Simulation summary

DFT-PBEsol run on Cu2 S3 Si1 (Cmc21, No. 36), (100) face, 5.4-Å-thick slab finished: electron affinity = 3.83 eV